Computed values

PBEsol gives tetragonal SrYSi4 (space group I-4m2) a density of states within about 0.2 eV of the Fermi energy of 0.365 states/eV per atom.
PBEsol gives GeSi2 (space group I-4m2) (-2.4% uniaxial strain along [001]) (remark: doubtful: the gap is so narrow that the bands may be crossed or inverted) a calculated bandgap of 0.13 eV.
PBEsol+U predicts that hexagonal BaCaOS (space group P63mc) has an electron band mass of 0.36 m_e.
revM11 gives tetragonal Ba2LaNbO6 (space group I4/m) (+0.8% uniaxial strain along [100]) a calculated bandgap of 10.23 eV.
HSEsol predicts that hexagonal Mo2Pt3Ni (space group P-6m2) (remark: doubtful: the cells may be in different spin or electronic states, so their differences needn't come from the stated change) has a density of states within about 0.2 eV of the Fermi energy of 0.681 states/eV per atom.
PBEsol+D3 predicts that SrAl2As2 (space group P63/mmc) has an E_form of -0.67 eV per atom.
PBEsol predicts that monoclinic Cs2KSc3Te6 (space group C2/m) has a bulk modulus K of 32 GPa.
PBEsol gives monoclinic BaSr2Zn3O6 (space group C2) (at 3 GPa) (remark: without LO-TO splitting) a highest optical phonon frequency at Γ of 649 cm^-1.
r²SCAN+D3(BJ)-ATM predicts that monoclinic ZrMoS4 (space group Cm) has an atomic volume of 19.9 A^3/atom.
PBEsol predicts that monoclinic Cu2ZnY2Se5 (space group Cm) (remark: doubtful) has a mean high-frequency relative permittivity of 9.608 and a mean long-wavelength refractive index of 3.100.
PET-OMat-S (machine-learned potential) predicts that CuBi2ReO6 (space group C2/m) has a min. optical phonon freq. at Γ (imag. as negative) of 66.76 cm^-1.
MACE-MPA-0 (machine-learned potential) gives cubic NaBaLaWO6 (space group F-43m) a min. optical phonon freq. at Γ (imag. as negative) of -129.5 cm^-1.